{"compound": "WMnAl", "space_group": "I4mm", "method": "HISS", "θ_D from elastic constants [K]": 496.8}